We ran r2SCAN on KPdF₄ (space group P2₁/c, monoclinic) and found that its density is 4.10 g/cm3, its energy above the convex hull of competing phases is 30 meV/atom and its cohesive energy of the solid is 3.49 eV per atom.
When K₃Li₂Be₆F₁₇ (space group R-3, rhombohedral) is calculated with r2SCAN+rVV10, the density is 2.28 g/cm3, the energy above the convex hull of competing phases is 57 meV/atom and the cohesive energy of the solid is 4.95 eV per atom.
When Li₆Mn₂O₅ (space group Immm, orthorhombic) (double counting: following, kelvin: 600) is calculated with PBEsol+DMFT at 600 K, paramagnetic, the Eg (DMFT, paramagnetic) is 4.0 eV, the largest persistent on-site moment along one axis in the paramagnetic DMFT solution is 4.8 Bohr magnetons and the largest instantaneous local magnetic moment along one axis from DMFT is 4.83 Bohr magnetons.
When Na₂Ba₂W₃O₁₂ (space group P1, triclinic) is calculated with HSE06, the calculated min. direct gap is 6.14 eV.
When LiNiPdF₆ (space group P4₂nm, tetragonal) is calculated with r2SCAN, the formation energy per atom is -2.12 eV per atom.
We ran HSE06 on Sr₂CaBr₆ (space group P2₁/c, monoclinic) and found that its calculated energy band gap is 5.73 eV.
When LaCu₃O₄ (space group Pm-3n, cubic) is calculated with PBE, the cell volume per atom is 12.2 A^3/atom.
We ran r2SCAN+rVV10 on β-zirconium nitride bromide and found that its formation energy per atom is -1.94 eV per atom.
When NaMn₂F₆ (space group P-31c, trigonal) is calculated with PBE, the magnetic moment per atom is 1.00 Bohr magnetons per atom.
When GeBr3 (space group C2/m) is calculated with r2SCAN+D4, the density is 3.65 g/cm3 and the energy above the convex hull of competing phases is -5 meV/atom.
We ran r2SCAN+rVV10 on InAlCl4 (space group P21/c) and found that its magnetic moment per atom is 0.00 Bohr magnetons per atom.
When Mn₃Rh (space group I4/mmm, tetragonal) is calculated with r2SCAN, the magnetic moment per atom is 0.05 Bohr magnetons per atom.
We ran PBE on GdB12 (space group Fm-3m) and found that its calculated energy band gap is 0.00 eV.
We ran r2SCAN on SrIn₂As₂ (space group P6₃/mmc, hexagonal) and found that its cell volume per atom is 28.5 A^3/atom.
When Fe₂ReO₆ (space group P4₂/mnm, tetragonal) is calculated with r2SCAN, the largest atom-resolved magnetic moment is 3.75 Bohr magnetons, the saturation magnetic polarisation Js is 0.00 T and the E(lowest non-FM order) − E(FM) is -100 meV per magnetic atom.
We ran r2SCAN on K₅IO₆ (space group Cm, monoclinic) and found that its ΔE for O₂ release is 2.92 eV per molecule and its mass loss as O₂ in the first decomposition step is 15.3 %.